antipolar Pbca ZrO₂ (100) slab in vacuum (6 cation layers), hkl in the 10.1 × 5.3 × 5.1 Å cell setting, O → 2 F substitution at a coverage of 2 per 27 Å² on each surface by HSE06 on r2SCAN+rVV10 geometries (remark: this method missed its lab check; the k-mesh can miss a band edge) => IE from the bulk valence band edge (two-face mean) 8.86 eV
the gas-phase reaction MoH2Cp2 + B(OH)(OSiH3)2 → MoH(OB(OSiH3)2)Cp2 + H2, second reactant: a molecular model of boron's hydroxyl; surface modeled: silica by ωB97M-V//ωB97X-D3(BJ) => Eckart transmission coefficient for the highest-energy transition state at 100 °C 1.2, Eckart transmission coefficient for the highest-energy transition state at 200 °C 1.1, Eckart transmission coefficient for the highest-energy transition state at 300 °C 1.1, Eckart transmission coefficient for the highest-energy transition state at 400 °C 1.1
Mo_4 on clean RuO₂(110), most stable configuration found, no reaction with the surface by DFT-PBEsol (remark: the same calculation in r2SCAN+rVV10 missed its lab check; includes a change of the slab's own moment; rests on an intact structure that is metastable against reacting with the surface; the slab's magnetism may be an artefact; the flat form isn't level) => per-atom dissociation energy of the supported cluster into isolated adatoms 0.79 eV, detachment energy of one atom to an isolated adatom 0.39 eV
amorphous Ga-Zn mixed oxide with a molar Ga-to-Zn ratio of 1:1, Ga atom (neighbours O at 1.85, 1.85 and 1.85 Å; nearest metal Ga at 2.80 Å; 1.7 Å from the defect) with the most spin in its sphere at an O vacancy (charge +1; the missing O was bonded to 2 Ga and 2 Zn; nearest metals Ga at 1.7 Å, Zn at 2.0 Å, Ga at 2.5 Å, Zn at 2.7 Å and Zn at 2.9 Å) by LAK on r2SCAN geometries (remark: not checked against measurements; a learned potential made the glass; the isotropic part lacks core polarization; this form is never the stable one in HSE06) => isotropic hyperfine coupling a_iso of gallium-69 1922 MHz, gallium-69 principal hyperfine value of least magnitude 1850 MHz, intermediate-magnitude principal value of the ⁶⁹Ga hyperfine tensor 1853 MHz, gallium-69 principal hyperfine parameter A of largest magnitude 2063 MHz
O at an interstitial site in amorphous In-Ga oxide (In:Ga = 1:2 at. ratio), peroxide-type site, coordination in charge state 0: O_a (Ga 1.95 Å, In 2.25 Å), O_b (Ga 1.97 Å, In 2.30 Å) by DFT-HSE06 (remark: a learned potential made the glass; not checked against measurements, and a related check on crystals missed; a single hole may be bound too weakly; one site in one model; includes a lasting rearrangement of the glass; a lower form of another sort isn't counted) => effective correlation energy U -0.97 eV
inward diffusion of O at the Rh(111) surface, the most weakly bound atom of an adsorbed layer of 10.6 O atoms/nm² (6 per cell), with the others left on the surface, from its most stable site on the surface to that up to 2.15 Å deep by rev-vdW-DF2 + harmonic transition-state theory (remark: not checked against measurements; the saddle leads to a state with a displaced host atom) => log₁₀[k(200 °C)/s⁻¹] -10.0, log₁₀[k(300 °C)/s⁻¹] -6.0, log₁₀[k(400 °C)/s⁻¹] -3.1
Co–O bond cleavage in adsorbed CoO on Co(0001), leaving Co* and O* by r2SCAN+rVV10//rev-vdW-DF2 (remark: this method puts whole depositions too far uphill) => surface reaction energy ΔE, each adsorbate in its own cell -0.01 eV
gas-phase dissociation SiBr(NMe2)2⁻ → SiBr(NMe2) + NMe2⁻ by ωB97M-V//ωB97X-D3(BJ) (remark: not checked against measurements) => dissociation energy at 0 K 3.25 eV
clean Pt(111), reaction MoOF4 → MoF4* + O*, at a gas pressure of 10 Pa, in a 1.07 nm² simulation cell by transition-state theory on rev-vdW-DF2//r2SCAN+rVV10 (remark: this method missed its lab check on sticking probabilities; its electronic state is in doubt; the product can fall back, so it assumes a further step that takes 1 s; with estimated vibrations) => log10(net TOF / s⁻¹) at 150 °C, without competing reactions -16.6, log10(net TOF / s⁻¹) at 250 °C, without competing reactions -15.7, log10(net TOF / s⁻¹) at 350 °C, without competing reactions -15.1, log10(net TOF / s⁻¹) at 450 °C, without competing reactions -14.6
clean Ru(0001), C atom (bonded to H, 2 C and Hf; one of 9 alike) of intact adsorbed HfCp2Cl2, adsorbed at an areal density of 0.99/nm² by r2SCAN+rVV10 (remark: at best metastable, as a reacted form is lower) => C-H bond distance 1.08 Å, minimum C–C bond length 1.40 Å, largest bonded C–C distance 1.42 Å, C-Hf bond distance 2.57 Å, vertical position with respect to the top non-H surface atom prior to adsorption 3.3 Å
4H-SiC(0001), with one H on each top Si atom, O atom (bonded to C and Si of the surface) of adsorbed atomic O, coverage 1.02 per nm² by HSE06 ΔSCF on r2SCAN+rVV10 geometries (remark: at best metastable, as a reacted form is lower; a bond of the surface opens) => binding energy Eb of the oxygen 1s level with respect to the vacuum level of the surface without adsorbates (calibrated to one measured line) 536.72 eV
*BH₃ → *BH₂ + *H on Mo(110) predosed with fluorine to 7.1 atoms nm⁻², surface cell area 1.12 nm² by rev-vdW-DF2 (remark: this method missed its lab check on clean surfaces' barriers; the layer rearranges into a higher form than its reference, and a lower one may exist; any barrier to entering the layer is left out) => Ea,app (from the gas-phase reactant) -2.04 eV
Si dangling bond with mixed back-bonding (two C, one N) near nitrided-SiO₂-covered 4H-SiC(112̄0), 0.7 Å into the 4H-SiC from interface 1, Fermi level at the VBM of 4H-SiC, against H2 molecules by DFT-HSE06 (remark: one site in one model; not checked against measurements) => formation energy of the defect in charge state +1 relative to the same site passivated by hydrogen 0.29 eV, formation energy of the defect in charge state 0 relative to the same site passivated by hydrogen 1.68 eV, formation energy of the defect in charge state -1 relative to the same site passivated by hydrogen 4.44 eV
PtAl (P2₁3, cubic), native Pt interstitial, lowest-energy non-dumbbell interstitial found, in an open site by r2SCAN + dilute-defect thermodynamics with r2SCAN vibrations (remark: not checked against measurements) => log10 ceq (per lattice site) at 400 °C, stoichiometric composition -27.7, log10 of the equilibrium defect concentration per lattice site at 400 °C with 0.2 at.% excess Al -34.4, log10 of the equilibrium defect concentration per lattice site at 400 °C with 0.2 at.% excess Pt -23.4
H₂O(ads) on Ir(111) by r2SCAN+rVV10//rev-vdW-DF2 (remark: the same calculation in rev-vdW-DF2 missed its lab check on binding energies) => Gibbs adsorption energy within the harmonic approximation at 200 °C and 10 Pa 0.37 eV, Gibbs adsorption energy within the harmonic approximation at 300 °C and 10 Pa 0.58 eV, Gibbs adsorption energy within the harmonic approximation at 400 °C and 10 Pa 0.78 eV
W((CH3)3CN) adsorbed on Si-terminated tetragonal WSi2(112) by r2SCAN+rVV10//rev-vdW-DF2 (remark: the same calculation in rev-vdW-DF2 missed its lab check) => formation energy referenced to solid W and gas-phase CH₄, NH₃ and H₂ 2.67 eV
AlB2-type MgB₂ (P6/mmm, hexagonal), (0001)-oriented single crystal, current direction [112̄0], completely diffuse boundary scattering at the surfaces by r2SCAN + a Boltzmann size-effect model (remark: not checked against measurements; its bulk resistivity comes from a calculation that missed its lab check) => film resistivity ρ at t = 5 nm, T = 295 K 14.9 uOhm cm, film resistivity ρ at t = 10 nm, T = 295 K 11.4 uOhm cm, film resistivity ρ at t = 20 nm, T = 295 K 9.10 uOhm cm
gas-phase reaction Al(MeCp)I2 → AlI2 + MeCp by a collision-limit estimate on ωB97M(2)//PBE0-D3(BJ) with Lindemann falloff (remark: not checked against measurements) => upper bound on the rate constant as log10(k/s⁻¹), 300 °C, 100 Pa N₂ -9.9
amorphous In-Ga mixed oxide with a molar In-to-Ga ratio of 1:5, Ga atom (neighbours O at 1.87, 1.91, 2.00 and 2.09 Å; H at 1.59 Å; nearest metal Ga at 3.01 Å; 1.59 Å from the defect) at an O vacancy holding two H (charge 0; as two H on metals; the missing O was bonded to 1 In and 3 Ga; nearest metals Ga at 2.1 Å, Ga at 2.1 Å, In at 2.3 Å, Ga at 2.8 Å and In at 3.5 Å) by HSE06 on r2SCAN geometries (remark: such values missed their lab check; a learned potential made the glass) => ⁷¹Ga QCC (C_Q) -26.8 MHz, quadrupolar asymmetry parameter ηQ 0.11
a-InGaZnO₄ (cooling rate 3 K/ps), 24 Zn atoms, pristine, quenched model 2 by HSE06 on r2SCAN geometries (remark: such values missed their lab check; a learned potential made the glass) => all-site mean magnitude of C_Q (eQV_zz/h) for ⁶⁷Zn 21.3 MHz, site-averaged magnitude of the ⁶⁷Zn NMR quadrupolar coupling C_Q (20 sites with 4 O in the first coordination shell) 20.8 MHz, site-averaged magnitude of the ⁶⁷Zn NMR quadrupolar coupling C_Q (4 sites with 5 O in the first coordination shell) 24.2 MHz
Ir_6 cluster on an h-BN monolayer, most stable configuration found, no reaction with the surface by rev-vdW-DF2 (remark: the same calculation in r2SCAN+rVV10 missed its lab check) => per-atom dissociation energy of the supported cluster into isolated adatoms 3.59 eV, detachment energy of one atom to an isolated adatom 5.25 eV, excess energy per atom relative to the bulk metal 3.11 eV, per-atom atomization energy of the supported cluster, to free atoms and the bare surface 4.60 eV, dissociation energy into adsorbed 4-atom and 2-atom clusters 5.09 eV, dissociation energy into adsorbed 3-atom and 3-atom clusters 5.86 eV
bimolecular gas-phase abstraction step H + HfI₄ → HfI₃ + HI by r2SCAN-D4//ωB97X-D3(BJ) (remark: the same calculation in ωB97M-V missed its lab check on transition metals' reaction enthalpies; strong spin-orbit coupling is left out) => ΔrH(298 K) 52.8 kJ mol⁻¹
pair of neutral S and La atoms in vacuum, lowest-lying electronic state obtained by scalar-relativistic r2SCAN => ε_HOMO(R = 2 Å) -3.27 eV, ε_HOMO(R = 2.2 Å) -3.52 eV
a 5-layer stack of WS2 in AbA BaB AcA CbC BcB stacking, sites lettered from the bottom, anions in capitals by optB86b-vdW (remark: not checked against measurements) => interlayer spacing between layers 1 and 2 from the bottom (nearest atomic planes) 3.076 Å, interlayer spacing between layers 2 and 3 from the bottom (nearest atomic planes) 3.066 Å, interlayer spacing between layers 3 and 4 from the bottom (nearest atomic planes) 3.065 Å, interlayer spacing between layers 4 and 5 from the bottom (nearest atomic planes) 3.075 Å
face-centered cubic Li by DFT-r2SCAN (remark: not checked against measurements) => product of bulk resistivity and electron mean free path, ρ₀λ, for constant mean free path 9.62 ×10⁻¹⁶ Ω m²
P-doped SiGe (F-43m, 6.25% of Ge sites substituted, 1.5×10²¹ cm⁻³), ordered alloy supercell, periodic charge-neutral doping, pristine r2SCAN lattice constants, SOC not included by TASK on r2SCAN geometries (remark: the same calculation in HSE06 missed its lab check; the sampled k-points may miss some valleys) => optical effective mass for the same electron doping modelled by a uniform neutralising background instead of dopants 0.380 m₀, unscreened plasma energy Ep of the undoped host with an equal conduction-electron density on a uniform positive background 2.31 eV
TaC (Fm3̄m, cubic), interstitial Mo by DFT-r2SCAN => q_Bader(Mo) 0.64 e, local magnetic moment on Mo 0.0 μ_B, defect relaxation volume 26.6 Å3, shortest Mo-C interatomic distance 1.99 Å, shortest Mo-Ta interatomic distance 2.23 Å
perovskite-type YAlO₃, Pnma, relaxed to zero stress, pseudocubic a ≤ b ≤ c, monodomain, T = 0 K, strain held fixed by DFT-PBEsol => lowest principal value of the static dielectric constant κ 16.3, intermediate principal static relative permittivity 16.8, static relative permittivity εr (maximum principal value) 18.0
3C polytype of SiC (F-43m) with nitrogen substituting for 3.12% of the silicon at a dopant density of 1.5×10²¹ cm⁻³, periodically repeated neutral impurity with 3m point symmetry, at the pure host's r2SCAN lattice constants, SOC not included by HSE06 on r2SCAN geometries (remark: not checked against measurements; the valence band edge is ill-defined) => energy of the lowest minority-spin VBM-derived level relative to the undoped VBM -0.639 eV, minority-spin spectral weight of the lowest level of the split valence band edge 11 %, doping-induced valence-band-edge shift ΔEv for the second-lowest split component (minority spin) -0.012 eV, minority-spin spectral weight of the second-lowest level of the split valence band edge 64 %, shift on doping of the third-lowest level into which the valence band edge splits (minority spin) 0.630 eV, spectral weight of the third-lowest level into which the valence band edge splits (minority spin) 21 %
dissociative electron attachment to gas-phase RuF yielding F⁻ and Ru by ωB97M-V//ωB97X-D3(BJ) (remark: not checked against measurements; includes a large, rough spin-orbit shift; an atom's spin-orbit lowering may be too small) => thermodynamic threshold energy at 0 K 1.22 eV
an antiparallel bilayer of PtS2 midway between AbC AcB and AbC BaC stacking, sites lettered from the bottom, anions in capitals, in an applied vertical field D/ε0, positive upward, atoms held fixed by r2SCAN+rVV10 (remark: not checked against measurements) => E − E(AbC AcB) at 2 V/nm 23.48 meV per unit cell
InGaZnO₄:Hf (R3m) at a doping concentration of 7.7×10²⁰ cm⁻³ (6.25% of Ga replaced), crystal with separate Ga and Zn layers, neutral dopants in a periodic supercell, undoped r2SCAN lattice parameters, without SOC by TASK on r2SCAN geometries (remark: not checked against measurements) => doped-to-undoped band velocity ratio at the Fermi surface, corrected for supercell band folding 0.99, Fermi-surface spectral weight of the unfolded band 99 %, Hf character of the band at the Fermi surface 0.6 %, pre-doping band weight on the replaced atom at EF 1.1 %